Cs2AgAs (Cmcm) ((001) biaxial strain, ε = +4.5%) was studied in WC, where its theoretical lowest direct band-gap energy E_dir equals 0.937 eV. In5N2P2As (R3m) was studied in hybrid DFT (HSE06), where its theoretical band gap E_g equals 0.00 eV. KLu2FeSe6 (R-3) was studied in SOGGA (remark: doubtful: it includes the strain energy of another functional's geometry), where its formation energy per atom equals -0.87 eV/atom. N2S3O2 (C2/c) (at 4 GPa) was studied in HSE06+D3(BJ), where its lowest zone-centre optic mode frequency (negative when imaginary) equals 51.23 1/cm. Ba2Pd3 (Immm) was studied in DFT (r2SCAN), where its density of electronic states g(E) within roughly 0.2 eV on either side of the Fermi level equals 0.286 states/eV per atom, its G_Hill equals 19.15 GPa, its aggregate Young's modulus Y (VRH) equals 51.74 GPa, its Poisson's ratio (Voigt–Reuss–Hill average) equals 0.351, its polycrystalline longitudinal elastic wave velocity v_l equals 3.279 km/s and its transverse acoustic velocity v_T in polycrystalline form equals 1.571 km/s. CaCdGa3 (I-4m2) was studied in MS2, where its density of electronic states g(E) within roughly 0.2 eV on either side of the Fermi level equals 0.216 states/eV per atom. V4W (R-3m) was studied in hybrid DFT (HSE06) (remark: doubtful: it includes the strain energy of another functional's geometry), where its formation energy per atom equals -0.03 eV/atom. Within PET-OMat-S (machine-learned potential), GeC (R-3m) is found to have an atomic volume of 12.6 Å^3/atom.